Calculated properties

formula	symmetry	system	theory	remark	surface energy per unit area [J/m²]
CsMo3S3	P63/m	(10-10) surface, 8.0 Å film	r2SCAN	-	0.2
Sc4SiSe3	I4/mmm, #139	(100) surface plane, film 13.5 angstroms in thickness	HSEsol	doubtful: it includes the strain energy of another functional's geometry	0.7